DFT results

Compound & System & Theory & Remark & Voronoi spin population of the atom [electrons] \\
\hline
diamond cubic Si & complex formed by a substitutional Ga dopant and a substitutional B dopant, charge -1, spin 1/2, about C3v symmetry, nucleus: Si with 4 Si at 2.36 to 2.37 Å, 5.77 Å from the atom with the most spin, mean of 3 alike & DD-PBE0 on HSE06 geometries & probably depends on the cell's size & 0.009 \\